Formula  Space group  System  Method  Remark  Result
gas-phase reaction Al(CH3CH(CH3)O)(CH3)2 → Al(CH3CH(CH3)O)(CH3) + CH3  -  -  PBE0-D3(BJ)  not checked against measurements  Δ_rH(298 K) 331.9 kJ mol⁻¹; ΔS_rxn (298 K, 1 bar) 150 J/(mol K)
gaseous SeH(vinyl)⁻  -  doublet, anion of: hydrido(vinyl)selenium  ωB97X-D3(BJ)  the ion is at best metastable  Hirshfeld atomic charge of Se -0.57 e; Hirshfeld atomic charge of the terminal H on the Se centre -0.01 e; Hirshfeld group charge q(CH=CH₂) -0.42 e; net Hirshfeld spin population at the Se site 0.41; Hirshfeld atomic spin population of the lone hydrogen atom on the central selenium 0.01; Hirshfeld spin population of the vinyl group 0.58
SiH₃CH₃* fragmentation step giving CH₃* + SiH₃* on an Mo(110) slab  -  -  r²SCAN+rVV10//rev-vdW-DF2  not checked against measurements  ΔE_r (each adsorbed species calculated separately) -0.60 eV
clean (100)-oriented TiN surface  -  reaction [C4H10O3Si]H* + MoCl5 → [C4H10O3Si]MoCl4* + HCl at a full inhibitor layer of butyltrihydroxysilane (bound by Si(nBu)(OH)3 → SiC4H11O3* + ½ H2; 5.6 per nm²), less one molecule per cell,, 1.78 nm² cell  rev-vdW-DF2//r²SCAN+rVV10  not checked against measurements; the adsorbed precursor is ionized, so this holds only at about one per cell  surface reaction barrier starting from the adsorbed state 1.97 eV
*BHBr₂ → *BHBr + *Br over W(110)  -  -  harmonic transition-state theory on RPBE//rev-vdW-DF2  -  log10 of the forward rate coefficient in s⁻¹ at 200 °C 11.8; log10 of the forward rate coefficient in s⁻¹ at 300 °C 11.9; log10 of the forward rate coefficient in s⁻¹ at 400 °C 12.1; log10 of the backward rate constant in site⁻¹ s⁻¹ at 300 °C and unit coverages 1.9; log10 γ at 300 °C, γ = reaction probability per gas-surface collision 0.0
amorphous SiO2 with 4.1 OH per nm²  -  reaction O-[C4H12NSi]* + Ru(EtCp)(NC4H4) → O-Ru(NC4H4)* + [C4H12NSi]EtCp (Ru(EtCp)(NC4H4) = (ethylcyclopentadienyl)(pyrrolyl)ruthenium) at a full inhibitor layer of bis(dimethylamino)dimethylsilane (bound by SiMe2(NMe2)2 + H* → SiC4H12N* + C2H7N; 2.1 per nm²), less one molecule per cell,, 1.45 nm² cell, gas at 10 Pa  transition-state theory on optB88-vdW//r²SCAN+rVV10  not checked against measurements; from a constrained structure, not a true saddle; one patch of a glass that a learned potential made; the reference layer relaxed to a lower form; the slab has a lower form; with estimated vibrations  log10(k/s⁻¹) from the adsorbed state at 250 °C -35.5
gas-phase reaction V(SH)4 → V(SH)3 + SH  -  -  a collision-limit estimate on CCSD(T)//PBE0-D3(BJ)  not checked against measurements; a large T1 diagnostic  log10 of an upper bound on the high-pressure rate constant in s⁻¹ at 200 °C -10.7; log10 of an upper bound on the high-pressure rate constant in s⁻¹ at 300 °C -5.6; log10 of an upper bound on the high-pressure rate constant in s⁻¹ at 400 °C -2.1
a-HfO₂ with a surface OH coverage of 6.7 per nm²  -  BCl3 adsorbed, 1.19 nm² cell, gas at 10 Pa  transition-state theory on HSE06-D3(BJ)//r²SCAN+rVV10  not checked against measurements; includes a surface proton's move; one patch of a glass that a learned potential made  log10 of the equilibrium fractional coverage by the intact molecule at 250 °C, ignoring reactions 0.0
strontium- and zirconium-codoped wurtzite GaN, with 4.17% and 4.17% of cation sites occupied, respectively  -  stress-free, one quasi-random Ga44Sr2Zr2N48 cell, single domain  DFT (LDA)  the same calculation in r2SCAN+rVV10 missed its lab check  piezoelectric coefficient d33 4.3 pm/V; piezoelectric coefficient d31 -2.1 pm/V; piezoelectric coefficient d15 -4.0 pm/V; clamped-film piezoelectric coefficient d33,f along c 3.02 pm/V
F/Ir(111) with 15.7 F atoms nm⁻² adsorbed on the originally clean surface  -  reaction HF(g) → F(surface) + 1/2 H2(g), 0.76 nm² cell  RPBE//r²SCAN+rVV10  r2SCAN+rVV10 missed its lab check  mean energy of reaction for building up this coverage from zero 0.67 eV
bare Pnma-NiSi(010) (shortest cell edge along b)  -  C atom (bonded to 3 H and Al, and to Ni of the surface; C-Al 2.14 Å, C-surface Ni 2.15 Å) of intact adsorbed AlMe3, coverage 0.89 per nm²  PBEsol ΔSCF on r²SCAN+rVV10 geometries  its lab check passed, but had no case like this; the thin slab distorts; the surface is metastable, as it has a lower form; at best metastable, as a reacted form is lower  carbon 1s electron binding energy below the Fermi level after calibration against a single experimental peak 283.86 eV
a Si dangling bond (backed by three O) near the interface of SiO2 on Si0.5Ge0.5(001) strained to Si  -  3.2 Å into the amorphous SiO2 from interface 2  DFT-HSE06  one site in one model; one charge is only metastable; this method missed its lab check  E_t − E_v (+1/0), Si₀.₅Ge₀.₅ -0.44 eV; distance below the Si₀.₅Ge₀.₅ CBM of the Fermi level at which charge states +1 and 0 have equal formation energy 1.18 eV; E_t − E_v (+1/0), a-SiO₂ 4.04 eV; conduction band minimum of amorphous SiO₂ minus the (+1/0) charge transition level 3.43 eV; E_t − E_v (0/-1), Si₀.₅Ge₀.₅ 0.96 eV; distance below the Si₀.₅Ge₀.₅ CBM of the Fermi level at which charge states 0 and -1 have equal formation energy -0.22 eV
zinc- and hafnium-codoped wurtzite AlN, with 8.33% and 8.33% of cation sites occupied, respectively  -  stress-free, one quasi-random Al40Zn4Hf4N48 cell, uniform polarization reversal through the layered hexagonal structure  r²SCAN+rVV10  this method missed its lab check; real films switch at far lower fields  ideal coercive field from the steepest point of the switching energy profile, forward 24.5 MV/cm; theoretical intrinsic coercivity from the steepest slope of the polarization-reversal path, backward 24.2 MV/cm
thermal ALD of MoSi2 on Si-terminated hexagonal MoSi2(10-11) from MoO2Cl2, then Si2H6  -  doses: 10 Pa for 2 s then 100 Pa for 10 s, with 5 s purges  a mean-field microkinetic model on RPBE//rev-vdW-DF2 (worse than guessing on published processes)  this model missed its lab check; some by-products' volatility is assumed; saturation is unsure, as dense layers rebuild the surface; no growth of MoSi2, with solid SiO2 favoured; that may be false, as this functional puts deposition too far uphill; not yet steady  net growth per cycle (GPC) of Mo at 300 °C 0.00 atoms/nm²; net growth per cycle (GPC) of Si at 300 °C 0.047 atoms/nm²; net growth per cycle (GPC) of Mo at 400 °C 0.022 atoms/nm²; net growth per cycle (GPC) of Si at 400 °C 0.044 atoms/nm²
loss of H⁻ from CF₃CH₂CH₃ on gas-phase electron attachment to leave neutral CF₃CH₂CH₂  -  parent molecule: 1,1,1-trifluoropropane  ωB97M-V//ωB97X-D3(BJ)  not checked against measurements  thermochemical threshold at 0 K 3.59 eV
the gas-phase dissociation BHF → BF + H  -  -  ωB97M-V//ωB97X-D3(BJ)  not checked against measurements  0 K bond dissociation energy 1.94 eV
Cu₂O(100) model of the Cu native oxide, with 5.6 bridging OH sites per nm²  -  reaction O-H* + Ru(PhEt)(Et-chd) → O-Ru(Et-chd)(PhEt·H)* (Ru(PhEt)(Et-chd) = (1-ethyl-1,4-cyclohexadiene)(ethylbenzene)ruthenium), 1.43 nm² cell, gas at 10 Pa  transition-state theory on rev-vdW-DF2//r²SCAN+rVV10  this method missed its lab check on sticking probabilities; a lower path may exist; crowded by its periodic images; the product can fall back, so it assumes a further step that takes 1 s; with estimated vibrations  log₁₀ of the net reaction rate per surface site (s⁻¹) at 150 °C, side reactions ignored -17.9; log₁₀ of the net reaction rate per surface site (s⁻¹) at 250 °C, side reactions ignored -17.5; log₁₀ of the net reaction rate per surface site (s⁻¹) at 350 °C, side reactions ignored -17.2; log₁₀ of the net reaction rate per surface site (s⁻¹) at 450 °C, side reactions ignored -17.0
beta-silicon nitride  P6₃/m  S incorporated on the N sublattice (SN), on the N site with 3 Si neighbours at a mean 1.74 Å, net spin 0 μB at charge -1 and 1 μB at charge -2, in a metastable form at charge -1  DFT-HSE06  it has rearranged away from the named sites; one charge is never the lowest (negative U); from an extrapolated curve; such barriers missed their lab check, and real ones can be far lower  classical barrier for electron capture at charge state -1 (configuration-coordinate diagram) 0.01 eV
the gas-phase reaction SiMe3(OMe) → SiHMe3 + HCHO  -  -  PBE0-D3(BJ)  not checked against measurements  one-step activation enthalpy at 298 K 300.4 kJ mol⁻¹; Δ‡S (one step, 298 K, 1 bar) -13 J/(mol K)
cubic Y2O3  Ia-3  vacancy of O, charge +1, spin 1/2, about C1 symmetry, nucleus: O with 4 Y at 2.21 to 2.37 Å, 2.21 Å from the atom with the most spin  DFT-HSE06  -  ¹⁷O HFC principal value A_ii (lowest in magnitude) -8.05 MHz; ¹⁷O A-tensor eigenvalue of intermediate magnitude -8.49 MHz; largest-magnitude principal value of the ¹⁷O hyperfine tensor -17.4 MHz; A_iso^core(¹⁷O) 2.19 MHz
gaseous B(NMe2)  -  name: (dimethylamido)boron  CCSD(T)//ωB97X-D3(BJ)  not checked against measurements  first adiabatic ionization energy 8.42 eV
gaseous Co(SiH3)  -  name: (silyl)cobalt  ωB97X-D3(BJ)  -  Hirshfeld atomic charge of Co 0.14 e; q_Hirshfeld(SiH3) -0.14 e; net Hirshfeld spin population at the Co site 2.00; silyl Hirshfeld spin population 0.00
layer of F adatoms on the Mo/N-terminated β-Mo₂N(001) surface  -  1.08 nm² cell  RPBE//rev-vdW-DF2  not checked against measurements; the surface itself rearranges  ΔE_f per adsorbate at 16.7 nm^-2 vs. F₂(g), mean -2.85 eV
isolated neutral Cr–Kr diatomic system  -  lowest electronic state found, the interaction energy over the bare nuclei's repulsion  scalar-relativistic r²SCAN  not checked against measurements  screening function φ(2 Å) 0.000425; screening function φ(2.2 Å) 0.000218; screening function φ(2.4 Å) 0.000114; screening function φ(2.6 Å) 6.06e-05; screening function φ(2.8 Å) 3.22e-05; screening function φ(3 Å) 1.62e-05